Calculated properties

| formula | space group | theory | result |
|---|---|---|---|
| RbTlBe2F6 | Imma, orthorhombic | r2SCAN | shortest Be–F bond length 1.50 Å; shortest Tl–F bond length 2.76 Å; shortest Rb–F bond length 2.90 Å |
| Ca[B(OH)4]2·2H2O | P2/c | r²SCAN+rVV10 | shortest H–O bond length 0.97 Å; shortest B–O bond length 1.46 Å; shortest Ca–O bond length 2.36 Å |
| La3NiC4 | C2/m, monoclinic | r2SCAN | nearest-neighbour C–C distance 1.33 Å; shortest Ni–C bond length 1.79 Å; shortest La–C bond length 2.61 Å |
| Mn2Am2O7 | Fd-3m | r²SCAN+U | shortest Mn–O bond length 1.97 Å; shortest Am–O bond length 2.19 Å |
| La2YbRhO6 | P21/c, monoclinic | r2SCAN | shortest Rh–O bond length 2.06 Å; shortest Yb–O bond length 2.19 Å; shortest La–O bond length 2.40 Å |
| Ra2GeF8 | C2/m, monoclinic | r2SCAN | shortest Ge–F bond length 1.80 Å; shortest Ra–F bond length 2.74 Å |
| Ti4Co7Si6 | Im-3m, cubic | r2SCAN | shortest Co–Si bond length 2.30 Å; shortest Ti–Co bond length 2.63 Å |
| CaSnB | P-6m2 | r2SCAN | shortest Sn–B bond length 2.27 Å; shortest Ca–B bond length 3.20 Å |
| BaMg2ZnSe4 | Cmcm | r²SCAN+rVV10 | shortest Zn–Se bond length 2.40 Å; shortest Mg–Se bond length 2.74 Å; shortest Ba–Se bond length 3.19 Å |
| BaSr2In | Immm, orthorhombic | r2SCAN | shortest Sr–In bond length 3.42 Å; shortest Ba–In bond length 3.86 Å |
| C18H22NiO14 | P-1 | r²SCAN+rVV10 | shortest H–O bond length 0.98 Å; shortest H–C bond length 1.08 Å; shortest C–O bond length 1.23 Å; nearest-neighbour C–C distance 1.39 Å; shortest Ni–O bond length 2.03 Å |
| Zr5AuSb3 | P63/mcm, hexagonal | r2SCAN | shortest Zr–Au bond length 2.82 Å; nearest-neighbour Zr–Zr distance 2.94 Å; shortest Zr–Sb bond length 2.97 Å |
| Ca4PtN | C2/c, monoclinic | r2SCAN | shortest Ca–N bond length 2.40 Å; shortest Ca–Pt bond length 2.85 Å |
| MoF3 | R-3c | r²SCAN+U | shortest Mo–F bond length 2.06 Å |
| Ce5NdN6 | C2/m | r2SCAN | shortest Ce–N bond length 2.50 Å; shortest Nd–N bond length 2.59 Å |
| PdPtCuIn | Pmmm, orthorhombic | r2SCAN | shortest Pd–In bond length 2.74 Å; shortest Pt–Cu bond length 2.74 Å |
| Pt3GeBi5 | P31m, trigonal | r²SCAN+rVV10 | shortest Pt–Ge bond length 2.50 Å; shortest Pt–Bi bond length 2.78 Å |
| Fe3IrPt4 | Pmma, orthorhombic | r2SCAN | shortest Fe–Pt bond length 2.65 Å; shortest Fe–Ir bond length 2.69 Å; nearest-neighbour Pt–Pt distance 2.69 Å |
| C4H14Br2N2O | C2/c | r²SCAN+rVV10 | shortest H–O bond length 0.97 Å; shortest H–N bond length 1.03 Å; shortest C–H bond length 1.09 Å; shortest H–Br bond length 2.26 Å |
| Nb2FePt | P4/mmm, tetragonal | r2SCAN | shortest Nb–Fe bond length 2.64 Å; shortest Nb–Pt bond length 2.88 Å |
| Pd2RuTe6 | Pnnm, orthorhombic | r²SCAN+rVV10 | shortest Ru–Te bond length 2.63 Å; shortest Pd–Te bond length 2.66 Å |
| VNi6Zn3 | P21/m, monoclinic | r2SCAN | shortest V–Ni bond length 2.39 Å; nearest-neighbour Ni–Ni distance 2.42 Å; shortest Ni–Zn bond length 2.44 Å |
| Sr2Ag3AuSn4 | P-4m2 | r2SCAN | shortest Ag–Sn bond length 2.70 Å; shortest Au–Sn bond length 2.77 Å; shortest Sr–Sn bond length 3.55 Å |
| Ti2PdCu2 | P4/nmm | r2SCAN | nearest-neighbour Cu–Cu distance 2.55 Å; shortest Ti–Cu bond length 2.61 Å; shortest Ti–Pd bond length 2.62 Å |